Simulation summary

Ni3Cr2Te4 [P4_2/m] by r2SCAN -> energy of formation -0.17 eV per atom
Cu2TiCl6 [P-1], (001) surface, slab: large by the study of adsorption in HSE06 (starting from r²SCAN+rVV10's structures) -> adsorption energy of CO by HSE06 -0.53 eV
LiPr4AgO8 [Cmmm] by r2SCAN -> volume 14.3 Å³ per atom
Ru2ZnAl2 [I4mm] by r2SCAN -> volume 13.4 Å³ per atom
spinel NiCo2S4, neutral sulfur monovacancy, S-rich by r2SCAN -> defect formation energy 2.72 eV
Ca4La6IrPd39Al10 [Pmmm] by r2SCAN -> bulk modulus 125 GPa
Ta3V6Hg2B16 [Immm] by r2SCAN -> density 9.21 g/cm³, energy above competing phases 107 meV/atom, cohesive energy 6.26 eV/atom, states at Fermi level 0.36 per eV per atom
TlCu3Ni3Ga(P2O7)4 [P1] by r²SCAN+U -> density 4.52 g/cm³, energy above competing phases 61 meV/atom
Hf2Re3Al [P6_3/mmc] by r2SCAN -> bulk modulus 236 GPa
Ag2HgSiTe2Se2 [C2] by a search for surface states (r²SCAN+rVV10) (remark: may differ on a face or cut of like energy; a narrow gap among heavy atoms, without spin-orbit coupling) -> calculated reach of empty surface states into the gap 0.00 eV, calculated reach of filled surface states into the gap 0.00 eV, calculated part of the gap that surface states fill 0.00 eV
TaN2H2 (11-20) surface [R3m] by r²SCAN+rVV10 -> surface energy 2.00 J/m²
BeSi4O9 [Aem2] by r2SCAN -> energy of formation -2.98 eV per atom